Calculated properties

Ti5Co6Ir (space group Cmmm) was studied in HSE (remark: doubtful: it includes the strain energy of another functional's geometry), where its formation energy per atom equals -0.11 eV atom⁻¹.